Calculated properties

pristine monoclinic HfO2(-111), surface Hf atom (bonded to 6 O, and to Cl of the adsorbate; 1.4 Å below the adsorbate-free surface's top heavy atom) beside intact adsorbed SiMe3Cl, at a coverage of 0.76/nm²
functional: PBEsol ΔSCF on r2SCAN+rVV10 geometries
remark: its lab check passed, but had no case like this; at best metastable, as a reacted form is lower; less sure for a transition metal in a compound
ΔBE(Hf 4f7/2) vs. the substrate peak: 0.16 eV